N_O with an additional F near the a-SiO2/a-InGaZnO4 interface, model 2, 3.5 Å from interface 1 on the amorphous InGaZnO4 side
functional: HISS
remark: one site in one model; the glass itself may hold the carrier; includes a wider rearrangement of the stack; the same calculation in HSE06 missed its lab check
defect level (+1/-2) above EV of a-InGaZnO4: 2.76 eV